Simulation summary

When interstitial H near the interface of monoclinic HfO2(001) on amorphous SiO2 (0.5 Å into the amorphous SiO2 from interface 1, bonded to 1 O at charge +1, bonded to 2 Hf at charge -1) is calculated with HSE06 (remark: one site in one model; the H stays a proton, with its electrons on the stack's own atoms; this method missed its lab check), the one third of the trace of the 177Hf hyperfine tensor A, atom with the most spin, charge state 0 is 1.0 MHz.